Computed values

rock-salt NbC [Fm-3m] | linear response in r2SCAN | electron-phonon coupling strength 1.00 [measured: electron–phonon coupling constant 0.72]